We ran HISS on an O vacancy with added S near the interface of amorphous SiO2 on amorphous InGaZnO4 (1.3 Å into the amorphous InGaZnO4 from interface 1) (remark: one site in one model; a metastable level in HSE06; the glass itself may hold the carrier; the passivant doesn't stay bonded at the defect; includes a wider rearrangement of the stack; an unsure charge correction; the same calculation in HSE06 missed its lab check) and found that its transition level above valence band of amorphous InGaZnO4 (+5/+4) is 2.57 eV.